First-principles data

Crystal; System; Theory; Remark; Reaction energy (negative = exothermic) [eV]
Si dangling bond back-bonded to two Si and one O near the SiO2/Si(001) interface; 1.2 Å into the Si from interface 1, total charge 0, reaction: Si• + HCl → Si-Cl + H; r2SCAN+rVV10; "one path at one site in one model; the released atom ends up bonded, not free; an end point may not be fully relaxed; the path dips below its start; the path dips below its end; not checked against measurements"; -0.94
near-interface N dangling bond back-bonded to three Ga atoms in Al2O3/GaN(0001); 1.1 Å into the GaN from interface 2, the N face, (000-1), of GaN against Al2O3, total charge +1, reaction: among the atoms of N-H + H on an anion, a step that breaks N-H, Al-O, Al-O, Al-O and O-H and forms N-H, Al-O, O-Al, Al-O and O-H; HSE; "one path at one site in one model; not checked against measurements"; -0.25
near-interface N dangling bond back-bonded to two Ga and one Al for Si3N4 on polar Al0.25Ga0.75N faces; 0.9 Å into the Al0.25Ga0.75N from interface 2, the N face, (000-1), of Al0.25Ga0.75N against Si3N4, total charge 0, reaction: N• + H2 → N-H + H; HISS; "one path at one site in one model; the released atom ends up bonded, not free; an end point may not be fully relaxed; the path dips below its end; not checked against measurements"; -0.56
•Si≡(Ge,O,Si) dangling bond near the interface of the HfO2/SiO2/Si0.75Ge0.25(001) stack with the Si0.75Ge0.25 strained to Si; 0.6 Å into the Si0.75Ge0.25 from interface 1, the upper (001) face of Si0.75Ge0.25 against SiO2, total charge 0, reaction: Si-H + H′2 → Si-H′ + HH′; HISS; "one path at one site in one model; an end point may not be fully relaxed; the same calculation in HSE06 missed its lab check"; -0.26
Si2N2O layer on Si(001); Si dangling bond (backed by three Si, a centre of the Pb family) near the interface, 0.8 Å into the Si from interface 1, total charge +1, reaction: among the atoms of Si-H + H in a bond of the channel, a step that breaks Si-H and forms Si-Si and H-H; HSE; "one path at one site in one model; the H2 is bound to the site; this method missed its lab check"; 0.57
V_O near the m-HfO2(001)/a-SiO2 interface; 2.2 Å into the amorphous SiO2 from interface 1, total charge 0, reaction: among the atoms of Si-Si + HF, a step that breaks Hf-F, O-Si, Si-F, Si-O and Si-H and forms Si-H and Si-F; HSE; "one path at one site in one model; not checked against measurements"; 1.89
Si dangling bond back-bonded to two Si and one O near the HfSiO4/Si(001) interface; 0.6 Å into the Si from interface 2, the lower (001) face of Si against HfSiO4, total charge 0, reaction: Si• + HF → Si-F + H; r2SCAN+rVV10; "one path at one site in one model; the released atom ends up bonded, not free; not checked against measurements"; -0.68
a Si dangling bond (backed by three Si) near the interface of Al2O3 on Si(001); 0.9 Å into the Si from interface 1, the upper (001) face of Si against Al2O3, total charge 0, reaction: Si• + HF → Si-F + H; LC-ωPBE; "one path at one site in one model; the start was held apart, and is no minimum; the released atom ends up bonded, not free; the path dips below its start; not checked against measurements"; 0.23
As dangling bond (backed by one Al, one Ga and one In) near the interface of Al2O3 on As-terminated In0.5Ga0.5As(001); 1.0 Å into the In0.5Ga0.5As from interface 2, the lower As-terminated (001) face of In0.5Ga0.5As against Al2O3, total charge 0, reaction: As-H + H′2 → As-H′ + HH′; r2SCAN+rVV10; "one path at one site in one model; an end point may not be fully relaxed; not checked against measurements"; 0.00
near-interface Ga dangling bond backed by three N, SiO2 on GaN(1-100); 0.7 Å into the GaN from interface 2, total charge 0, reaction: Ga• + H2 → Ga-H + H; r²SCAN; "one path at one site in one model; the end was held apart, and is no minimum; not checked against measurements"; 1.22
N vacancy near the interface of Si3N4 deposited on the polar faces of GaN; 3.9 Å into the GaN from interface 1, the Ga face, (0001), of GaN against Si3N4, total charge +2, reaction: H in the N vacancy → the vacancy + H on a nearby anion; r²SCAN; "one path at one site in one model; the products have a lower arrangement; not checked against measurements"; 1.21
an As dangling bond (backed by two Ga and one As) near the interface of Al2O3 on As-terminated GaAs(001); 1.6 Å into the GaAs from interface 2, the lower As-terminated (001) face of GaAs against Al2O3, total charge 0, reaction: As-H → bare As + H in a nearby bond; HISS; "one path at one site in one model; the bonds that change differ from those named; not checked against measurements"; -0.49